Simulation summary

SnTe3 [P4/mmm], (110)-oriented surface, slab thickness = 9.4 Å
functional: HSE06
remark: doubtful
work function φ: 4.43 eV

TaNb2Ru5 [Pbam], (100) surface, 13.5 Å film
functional: r2SCAN
work function φ: 4.15 eV

WC-type ruthenium monoboride, (11-20)-oriented surface, slab thickness = 5.7 Å
functional: WC
work function φ: 4.40 eV

TaRh [P4/mmm], (101) surface, 9.1 Å film
functional: LDA
remark: doubtful: the cells may differ in a second way, such as a distortion that only some of them made, so their differences needn't come from the stated change
work function φ: 4.93 eV